CuWHf2 (P4/mmm, tetragonal); PET-OMAD-S (machine-learned potential); bulk modulus B: 137 GPa
IrTi (Cmmm, orthorhombic); hybrid DFT (HSE06); bulk modulus B: 252 GPa